DFT results

Cu2MgSiTe4 (space group I-42m), Si(Mg) by HSE06 => charge-state transition level (+/2+) referenced to the VBM 0.33 eV, charge-state transition level (+/2+) under the CBM 1.23 eV, charge-state transition level (0/+) referenced to the VBM 0.53 eV, charge-state transition level (0/+) under the CBM 1.03 eV
Sr6ScAl(BO3)6 (space group R-3), La(Sr) by r2SCAN with HSE06 band edges (remark: further charges may be stable) => ZPL (h⁺ capture at q = 0) 5.71 eV, lattice reorganization energy λ (h⁺ capture, initial q = 0) 1.74 eV, mean phonon energy Eph for capture of a hole by the 0 charge state 89 meV, lower bound on the electron–phonon coupling strength (Huang–Rhys S) for hole capture at defect charge 0 19.5, classical hole capture barrier from the configuration coordinate diagram (initial charge 0) 2.25 eV, PL peak position for radiative hole capture by the 0 charge state 3.97 eV
Na3SbSe3 (space group P213), neutral Se vacancy, Se-rich by r2SCAN+rVV10 => defect formation energy (no ionic relaxation) 2.61 eV, net moment change 0.0 μ_B
InAsSe3 (space group C2/m), Se(As), in the growth that favours it most by r2SCAN+rVV10 with HSE06 band edges (remark: further charges may be stable) => charge-state +1 formation energy (EF at the VB maximum) 0.65 eV, charge-state 0 formation energy (EF at the VB maximum) 0.49 eV, charge-state -1 formation energy (EF at the VB maximum) 1.02 eV
NbAu (space group Cmme), (111) surface, ending in Nb over Au by r2SCAN => isotropic part of the surface stress tensor (positive for tension) 2.9 N/m
La2MgTiO6 (space group P21/c), La on Mg's site, in the growth that favours it most by r2SCAN with HSE06 band edges (remark: further charges may be stable) => charge-state +1 formation energy (EF at the VB maximum) -1.45 eV
orpiment (arsenic trisulfide) (space group P21/c), neutral V(S), site 4e at 0.39 0.62 0.9, S-rich by r2SCAN+rVV10 => defect formation energy (no ionic relaxation) 1.72 eV, net moment change 0.0 μ_B
BaSrAs2 (barium strontium arsenide) (space group P-62m), (11-20)-oriented surface, top layer 2 Ba, then Ba, from the bulk band edges by r2SCAN+rVV10 => CBM depth below vacuum 1.24 eV
Nd2CoMnO6 (space group P21/c), (10-1) surface, ending in O over O, O and Nd2CoMn, from the bulk band edges by r2SCAN+U (remark: 4f levels left out) => ionization potential (IP) 5.68 eV
monoclinic hafnium oxide (space group P21/c), Ca(Hf)–Si(Hf) complex by HSE06 => binding energy (positive = bound) for EF = Ev + Eg/2 0.71 eV
Ca4CoO6 (calcium cobalt oxide) (space group R-3c), (11-20)-oriented surface, top layer 2 Ca, then 2 O by r2SCAN+U => surface formation energy 1.05 J m⁻²
AlRuO4 (aluminum ruthenium oxide) (space group P21/c) by r2SCAN => cell volume per atom 9.8 Å³ per atom
Ba3Al4O9 (barium aluminum oxide) (space group P-1), Cr(Al), site 2i at 0.26 0.72 0.43 by r2SCAN with HSE06 band edges => ZPL (h⁺ capture at q = 0) 3.62 eV, lattice reorganization energy λ (h⁺ capture, initial q = 0) 1.45 eV, mean phonon energy Eph for capture of a hole by the 0 charge state 71 meV, lower bound on the electron–phonon coupling strength (Huang–Rhys S) for hole capture at defect charge 0 20.4, classical hole capture barrier from the configuration coordinate diagram (initial charge 0) 0.82 eV, PL peak position for radiative hole capture by the 0 charge state 2.18 eV
Ca3AsCl3 (space group Pm-3m), V(As) by r2SCAN+rVV10 with HSE06 band edges (remark: further charges may be stable) => charge-state transition level (+/2+) referenced to the VBM 0.49 eV, charge-state transition level (+/2+) under the CBM 2.24 eV
In2Se3 (indium(III) selenide) (space group Cc), (010)-oriented surface, top layer InSe2, then Se, from the bulk band edges by r2SCAN+rVV10 => ionization potential (IP) 5.60 eV
cubic yttrium oxide (space group Ia-3), C(O) by r2SCAN with HSE06 band edges (remark: further charges may be stable) => emission bandwidth at room temperature for hole capture by a center of charge 0 0.71 eV
Sr0.125Ca0.875SnO3 (space group Pnma), disordered solid solution by r2SCAN => mean separation between nearest-neighbor calcium and oxygen atoms 2.54 angstrom, mean separation between nearest-neighbor strontium and oxygen atoms 2.61 angstrom
BaTa4O6 (barium tantalum oxide) (space group P4/mmm), (101)-oriented surface, top layer TaO2, then TaO2 and BaTa by r2SCAN => work function φ 3.51 eV
InSiO3 (space group P-31m), (10-11)-oriented surface, top layer O, then O and In by r2SCAN => surface formation energy 1.06 J m⁻²
titanite-type CaAlTaO5, Si(Al) by r2SCAN with HSE06 band edges (remark: further charges may be stable) => unpaired electron count at charge +1 0.00, unpaired electron count at charge 0 1
Zr0.5Ti0.5Si2 (space group Cmcm), disordered solid solution by r2SCAN => mean separation between nearest-neighbor titanium and silicon atoms 2.72 angstrom, mean separation between nearest-neighbor zirconium and silicon atoms 2.77 angstrom
CaSb10O10S6 (space group C2/c), V(O), site 8f at 0.02 0.17 0.48 by DD-RSH-CAM (remark: further charges may be stable; The perfect crystal gains by a distortion that a defect or a carrier set off in another calculation, so it is probably unstable at 0 K, and these numbers are for the undistorted form) => charge-state transition level (0/2+) referenced to the VBM 1.36 eV, charge-state transition level (0/2+) under the CBM 1.53 eV
Rh0.267Pb0.733Se (space group Fm-3m), disordered solid solution by r2SCAN+rVV10 (remark: The cell didn't keep the structure that is given, since its atoms moved up to 1.4 Å from their sites and it was strained by 7%, so its values are those of a distorted form) => mean magnitude of ms(Rh) inside atomic spheres 0.15 μ_B
zinc-blende gallium arsenide, Mg(Ga)–Zn(Ga) complex by HSE06 (remark: Mg_Ga–Zn_Ga(-1) may not be converged; shallow levels aren't counted) => most positive stable charge state -1 e
ZrRhGe (space group Pnma), (100) surface, ending in Zr over Rh by r2SCAN => surface formation energy 2.17 J m⁻²
BiB3O6 (bismuth triborate) (space group Pca21), Pb(Bi) by r2SCAN with HSE06 band edges => charge-state transition level (−/0) referenced to the VBM 1.26 eV, charge-state transition level (−/0) under the CBM 4.12 eV
HfZrO4 (HZO) (space group Pc), Mg(Hf)–Ti(Hf) complex, an ordered alloy by HSE06 => μ_spin(q = 0) 0 μ_B, μ_spin(q = -2) 0 μ_B, μ_spin(q = -3) 1 μ_B, μ_spin(q = -4) 2 μ_B
YCuTe2 (space group P3m1), Y on Cu's site by r2SCAN+rVV10 with HSE06 band edges (remark: further charges may be stable) => unpaired electron count at charge +2 0.00, unpaired electron count at charge +1 1
Hg2Cd2ZnTe5 (space group I-4m2) by r2SCAN+rVV10 => Zn–Te nearest-neighbor distance 2.67 angstrom, Cd–Te nearest-neighbor distance 2.81 angstrom, Hg–Te nearest-neighbor distance 2.81 angstrom
CsDyS4 (cesium dysprosium sulfide) (space group P4/nbm), N(S) by r2SCAN+rVV10 with HSE06 band edges (remark: further charges may be stable) => 0–0 transition energy for electron capture starting from charge state 0 1.30 eV, relaxation energy for electron capture in charge state 0 0.44 eV, average phonon energy for electron capture in charge state 0 45 meV, lower bound on the Huang–Rhys factor S for electron capture in charge state 0 9.9, classical barrier for nonradiative electron capture in the 0 charge state 0.41 eV, Eem (radiative e⁻ capture, initial charge 0) 0.85 eV
Zn2GeSiN4 (space group I-4), self-trapped electron by r2SCAN (remark: no self-trapped carrier was found) => polaron binding energy 0.00 eV
Ti2Ru3As2 (titanium ruthenium arsenide) (space group R3m), V(Ti), site 3a at 0 0 0.49, in the growth that favours it most by r2SCAN with HSE06 band edges => defect formation energy with EF halfway between the VBM and CBM 0.83 eV